1. Pt₂Ag₂B (space group P6₃/mmc): r2SCAN volume per atom 14.6 A^3/atom
2. Cu₂MgNb₂O₈ (space group C2/m): r2SCAN+U volume per atom 11.6 A^3/atom